First-principles data

DD-PBE0 gives low-density amorphous InGaZnO4 (4.75 g/cm³) with one O atom replaced by F (O site, original bond lengths 1.82 Å (Ga), 2.15 Å (In), 2.16 Å (In)) (remark: a learned potential made the glass; not checked against measurements; one site in one model; includes a lasting rearrangement of the glass) a (+1/−1) defect level below the bottom of the conduction band of 0.48 eV.
HSE06 predicts that a-Ga2O3:O_i (where at net charge 0 the defect is a peroxide dumbbell, its two O ends bound to Ga at 1.88/2.08 Å and 1.88/2.01 Å respectively) (remark: a learned potential made the glass; not checked against measurements, and a related check on crystals missed; the RPA puts such levels lower in energy; one site in one model) has a (0/−2) defect level below the bottom of the conduction band of 1.91 eV.